BaCrS2 (space group P4/nmm) ((001) in-plane biaxial strain of -1.5%) was studied in PBEsol, where its cell volume per atom equals 22 A^3/atom.

Within PET-OMat-S (machine-learned potential), Pt2Al3 (space group P-3m1) (ε_[0001] = +2.4%, uniaxial) is found to have a strain energy of 5.816 meV/atom and a uniaxial stress (tension positive) of 4.632 GPa.

In2FeCo9N3 (space group P-3m1) was studied in r2SCAN, where its near-Fermi-level density of states (DOS, window half-width ≈ 0.4 eV) equals 0.458 states/eV per atom, its spin polarization near the Fermi level equals -60.73 % and its maximum site-projected spin moment equals 3.304 μ_B.

Within HSE06, CsNaTlPO4 (space group I-4) is found to have a mass density of 5.266 g cm⁻³, a mean nearest-neighbour (NN) spacing of 1.998 Å, a length of lattice vector a of 6.341 Å, a length of lattice vector c of 7.140 Å and a Cs-site bond length averaged over the 4 nearest neighbours of 3.026 Å.